formula, symmetry, system, functional, result
Sn2HgS3, I4/mmm, -, HSE03+SOC, calculated band gap 0.0 eV
Ca2Hf3O8, C2/m, "(100) surface, 5.2 Å film", HSE06, calculated smallest direct gap 4.591 eV